GGA-PBEsol run on monoclinic Zr-Zn-In compound Zr4Zn2In5 (#10), neutral Zn interstitial, 33-atom supercell, referenced to the pure elements finished: energy of formation = 0.87 eV
r²SCAN run on trigonal GaAl3B2As6 (#156) finished: a = 3.815 Å, c lattice constant = 18.84 Å
BEEF-vdW run on Mo2ZnO4 (P-1), neutral Mo vacancy (site 2 of 2), 42-atom cell, from the pure elements (remark: doubtful: it includes the strain energy of another functional's geometry) finished: energy of formation = 0.30 eV
r2SCAN+rVV10 run on orthorhombic Al4CO4 (aluminium tetraoxycarbide) (#36), Li incorporated on the Al sublattice (site 2 of 3), 1 of 24 replaced finished: calculated largest eigenvalue gap in the neighborhood of the Fermi level = 3.662 eV, calculated E_gap (HOMO-LUMO) = 0.427 eV
GGA-PBEsol run on Rh2CoSb (I4/mmm) finished: enthalpy of formation = -0.18 eV per atom
r²SCAN run on SrTiVO5 (C2/c), Rb substituting for Sr, 1 in 4 (remark: doubtful: the cells may differ in a second way, such as a distortion that only some of them made, so their differences needn't come from the stated change) finished: ΔE_sub = 2.49 eV
vdW-DF run on pyrochlore Sc2Si2O7 (Fd-3m) (remark: doubtful) finished: conduction-band effective mass = 1.98 m_e
HSEsol run on rhombohedral manganese palladium telluride MnPdTe2 (#160) finished: maximum local spin moment = 4.305 Bohr magnetons